Calculated properties

Sr3ZnPtO6 (R-3c, no. 167), Pt-on-Zn antisite (Pt(Zn)) by r2SCAN with HSE06 band edges -> number of unpaired electrons (q = +2) 0.00, number of unpaired electrons (q = +1) 1, number of unpaired electrons (q = 0) 0.00, number of unpaired electrons (q = -1) 1, number of unpaired electrons (q = -2) 0.00